Ge2C (I-4m2) by SG4 → N(E) within ~0.2 eV of E_F 0.086 states/eV per atom
V2Mo2SSe7 (P3m1) by r2SCAN+rVV10 → volume 20.2 Å³/atom